DFT results

crystal & symmetry & method & atomic volume [Å³/atom] \\
\hline
EuOs2P2 & I4/mmm & DFT (r2SCAN) & 18 \\
HfTaV$_{3}$W & P6$_{3}$mc, no. 186 & DFT (r2SCAN) & 16 \\